DFT results

| Crystal | Case | Functional | Remark | Result |
|---|---|---|---|---|
| bare W(110) | F atom (in FS; bonded to S) of reacted SF6 (split into FS (on W) and 5 × F (on W)), coverage 0.88 per nm² | RPBE ΔSCF on r2SCAN+rVV10 geometries | its lab check passed, but had no case like this; other products may be lower | binding energy of the F 1s photoemission line (zero at the Fermi level, calibrated using one measured line) 682.91 eV |
| clean Si(100)-p(2×2) with buckled dimers | F atom (in F3S; bonded to S; F-S 1.61 Å) of reacted SF6 (split into F3S (on Si) and 3 × F (on Si)), at a coverage of 0.85/nm² | HSE06 ΔSCF on r2SCAN+rVV10 geometries | its lab check passed, but had no case like this; other products may be lower; less sure, as electrons probably drifted into a level that the hole pulls down | F 1s core ionization energy (relative to the vacuum level of the surface with no adsorbate, calibrated using one experimental peak) 691.30 eV |
| β-Si3N4(0001) with 6.0 NH2 and 6.0 NH per nm² | F atom (in C2F3O2, which has no bond to the surface; bonded to C; one of 3 alike) of reacted CF3COOH (split into C2F3O2 (with no bond to the surface) and H (on N)), coverage 0.67 per nm² | PBEsol ΔSCF on r2SCAN+rVV10 geometries | its lab check passed, but had no case like this; other products may be lower | F 1s core ionization energy (relative to the vacuum level of the surface with no adsorbate, calibrated using one experimental peak) 692.02 eV |
| bare α-Al2O3(0001) | F atom (in C5HF6O2; bonded to C; one of 6 alike) of reacted hexafluoroacetylacetone (enol) (split into C5HF6O2 (on Al) and H (on O)), coverage 0.73 per nm² | HSE06 ΔSCF on r2SCAN+rVV10 geometries | its lab check passed, but had no case like this; other products may be lower | F 1s core ionization energy (relative to the vacuum level of the surface with no adsorbate, calibrated using one experimental peak) 693.83 eV |
| 0.25 ML O(hcp)/Ru(0001)-(2×2) | F atom (bonded to C; one of 3 alike) of intact adsorbed CF3COOH, at a coverage of 0.99/nm² | PBEsol ΔSCF on r2SCAN+rVV10 geometries | its lab check passed, but had no case like this; a charge-transfer final state, so the main line may lie higher | binding energy of the F 1s photoemission line (zero at the Fermi level, calibrated using one measured line) 687.92 eV |
| dehydrated a-SiO2 (strained, exposed Si sites, 1.4 free OH nm⁻²) | F atom (bonded to Si of the surface; one of 2 alike) of reacted ClF3 (split into ClFO (with O from the slab, with no bond to the surface) and 2 × F (on Si)), at a coverage of 0.69/nm² | r2SCAN ΔSCF on r2SCAN+rVV10 geometries | its lab check passed, but had no case like this; one small patch, and a learned potential made the glass; the surface is metastable, as it has a lower form; other products may be lower | F 1s core ionization energy (relative to the vacuum level of the surface with no adsorbate, calibrated using one experimental peak) 692.47 eV |
| amorphous HfO2 with 6.7 OH per nm² | F atom (bonded to Hf of the surface; accepting an H bond from O) of reacted F2 (split into 2 × F (on Hf)), coverage 0.84 per nm² | HSE06 ΔSCF on r2SCAN+rVV10 geometries | its lab check passed, but had no case like this; one small patch, and a learned potential made the glass; other products may be lower | F 1s core ionization energy (relative to the vacuum level of the surface with no adsorbate, calibrated using one experimental peak) 689.19 eV |
| bare RuAl(110) surface | F atom (bonded to Ti) of intact adsorbed TiF4, at a coverage of 1.00/nm² | r2SCAN ΔSCF on r2SCAN+rVV10 geometries | its lab check passed, but had no case like this | binding energy of the F 1s photoemission line (zero at the Fermi level, calibrated using one measured line) 683.94 eV |
| gaseous fluorine (F2) | F atom (bonded to F; one of 2 alike), isolated molecule | RPBE ΔSCF on r2SCAN+rVV10 geometries | - | F 1s core ionization energy (vacuum-level reference, calibrated using one measured peak) 696.67 eV; chemical shift ΔEb of the fluorine 1s binding energy relative to fluorine bonded to hydrogen in HF vapour 2.36 eV |
| fluorinated anatase TiO2(001), with 4.7 terminal F per nm² | surface F atom (bonded to Ti; level with the surface's top heavy atom; one of 6 alike) | HSE06 ΔSCF on r2SCAN+rVV10 geometries | its lab check passed, but had no case like this; the real surface's full reconstruction is left out | F 1s core ionization energy (vacuum-level reference, calibrated using one measured peak) 690.65 eV |
| gaseous germanium tetrafluoride (GeF4) | F atom (bonded to Ge; one of 4 alike), molecule in isolation | PBEsol ΔSCF on r2SCAN+rVV10 geometries | - | F 1s core ionization energy (vacuum-level reference, calibrated using one measured peak) 693.83 eV; chemical shift ΔEb of the fluorine 1s binding energy relative to fluorine bonded to hydrogen in HF vapour -0.48 eV |
| clean Rh(111) | F atom (bonded to C) of intact adsorbed CF, at a coverage of 1.01/nm² | PBEsol ΔSCF on r2SCAN+rVV10 geometries | its lab check passed, but had no case like this | binding energy of the F 1s photoemission line (zero at the Fermi level, calibrated using one measured line) 685.81 eV |
| bare NiAl(110) surface | F atom (bonded to 2 Al of the surface) of reacted SF4 (split into S (on Al and Ni), 2 × F (on Al and Ni) and 2 × F (on Al)), at a coverage of 1.08/nm² | PBEsol ΔSCF on r2SCAN+rVV10 geometries | its lab check passed, but had no case like this; other products may be lower | binding energy of the F 1s photoemission line (zero at the Fermi level, calibrated using one measured line) 685.01 eV |
| AlN(10-10) with one NH2 adsorbed at each top-layer Al site and one H at each top-layer N site | F atom (in F5W; bonded to W) of the adsorbed product of the step N-H* + WF6 → N-WF5* + HF, at a coverage of 1.08/nm² | r2SCAN ΔSCF on r2SCAN+rVV10 geometries | its lab check passed, but had no case like this; the product may have lower forms | F 1s core ionization energy (relative to the vacuum level of the surface with no adsorbate, calibrated using one experimental peak) 687.32 eV |
| hydroxylated monoclinic ZrO2(-111), with 4.5 bridging OH per nm² | F atom (in ClF; bonded to Cl) of reacted ClF3 (split into ClF (on O) and 2 × F (on Zr)), coverage 0.75 per nm² | PBEsol ΔSCF on r2SCAN+rVV10 geometries | its lab check passed, but had no case like this; other products may be lower | F 1s core ionization energy (relative to the vacuum level of the surface with no adsorbate, calibrated using one experimental peak) 688.21 eV |
| bare Mo(110) | F atom (bonded to Hf) of intact adsorbed HfF4, coverage 0.89 per nm² | PBEsol ΔSCF on r2SCAN+rVV10 geometries | its lab check passed, but had no case like this | binding energy of the F 1s photoemission line (zero at the Fermi level, calibrated using one measured line) 684.64 eV |
| clean Ir(111) | F atom (in F4W; bonded to W; one of 4 alike) of the adsorbed product of the step WF5* → WF4* + F* (earlier: WF6 dissociates at its bond to F), at a coverage of 0.98/nm² | r2SCAN ΔSCF on r2SCAN+rVV10 geometries | its lab check passed, but had no case like this; the product may have lower forms | binding energy of the F 1s photoemission line (zero at the Fermi level, calibrated using one measured line) 684.19 eV |
| clean NiSi(010) slab (Miller indices referred to the Pnma cell with b shortest) | F atom (bonded to Si of the surface) of reacted CF3 (split into CF2 (on Si) and F (on Si)), at a coverage of 0.89/nm² | PBEsol ΔSCF on r2SCAN+rVV10 geometries | its lab check passed, but had no case like this; the thin slab distorts; the surface is metastable, as it has a lower form; other products may be lower | binding energy of the F 1s photoemission line (zero at the Fermi level, calibrated using one measured line) 684.94 eV |
| gaseous tetrafluorooxotungsten (WOF4) | F atom (bonded to W; one of 4 alike), molecule in isolation | r2SCAN ΔSCF on r2SCAN+rVV10 geometries | its lab check passed, but lacked some of these elements | F 1s core ionization energy (vacuum-level reference, calibrated using one measured peak) 693.13 eV; chemical shift ΔEb of the fluorine 1s binding energy relative to fluorine bonded to hydrogen in HF vapour -1.18 eV; F 1s binding-energy shift excluding final-state relaxation, relative to F bound to H in gaseous HF 1.18 eV; screening term in ΔEB(F 1s) relative to H-bound F in HF(g) -2.36 eV |
| clean Cu(111) | F atom (bonded to 3 Cu of the surface) of reacted FNO (split into F (on Cu) and NO (on Cu)), at a coverage of 1.14/nm² | RPBE ΔSCF on r2SCAN+rVV10 geometries | its lab check passed, but had no case like this; other products may be lower | binding energy of the F 1s photoemission line (zero at the Fermi level, calibrated using one measured line) 683.11 eV |
| clean C54-TiSi2(001) | F atom (bonded to W; F-W 1.95 Å; one of 2 alike) of intact adsorbed WF6, at a coverage of 0.64/nm² | PBEsol ΔSCF on r2SCAN+rVV10 geometries | its lab check passed, but had no case like this; the thin slab distorts; the surface is metastable, as it has a lower form; at best metastable, as a reacted form is lower | binding energy of the F 1s photoemission line (zero at the Fermi level, calibrated using one measured line) 683.59 eV |
| bare cubic TaN(100), distorted | F atom (bonded to C; one of 6 alike) of intact adsorbed hexafluoroacetylacetone (enol), coverage 0.65 per nm² | PBEsol ΔSCF on r2SCAN+rVV10 geometries | its lab check passed, but had no case like this; the thin slab distorts; the surface is metastable, as it has a lower form; the slab is probably too thin, so it may be 0.4 eV off | binding energy of the F 1s photoemission line (zero at the Fermi level, calibrated using one measured line) 688.21 eV |